First-principles data

## TiCaP2O8 [#12]
hybrid DFT (HSE06) results
computed band gap Eg: 4.15 eV

## Co4RuW [#216]
LDA (VWN) results
total magnetic moment per atom: 0.41 Bohr magnetons per atom

## Al2Cu2NiPtTi2 [#115]
hybrid DFT (HSE06) results
remark: without LO-TO splitting
highest-frequency Γ mode without LO–TO splitting: 332 cm^-1

## ZnAg2Cl4 [#42]
vdW-DF2 results
remark: doubtful: it includes the strain energy of another functional's geometry
ΔE relative to the I-4 configuration: 13.92 meV per atom

## In2Te5 [Cmc21]
hybrid DFT (HSE06) results
computed band gap Eg: 1.23 eV

## Li2CdSiSe2Te2 [Fmm2]
DFT-PBEsol results
enthalpy of formation: -0.62 eV per atom

## Zr2TiC2 [#71], (001) plane strained biaxially by +3%
DFT-PBEsol results
atomic volume: 14.7 Å³/atom

## Y2BiS2 [I4/mmm]
rMS-RPBEl results
atomic volume: 28.8 Å³/atom

## MgGeZn4O6 [#143]
DFT (r2SCAN) results
computed direct band gap: 2.376 eV

## CrUBa2O6 [#123], P4/mmm site ordering, fraction of unlike pairs = 33%
hybrid DFT (HSE06) results
computed band gap Eg: 2.91 eV

## In4Se3 [Pnnm], +5.4% shear strain between [010] and [001]
PET-MAD-S 1.6 (machine-learned potential) results
ΔE vs. the undeformed cell: 6.002 meV per atom
shear stress τ: 1.245 GPa

## Cu3CaO4 [#65]
PBEsol+DMFT results
long-time d-shell moment in the paramagnet (maximum over sites): 0.472 Bohr magnetons
largest instantaneous d-electron local moment: 0.912 Bohr magnetons
m*/m_band: 3.612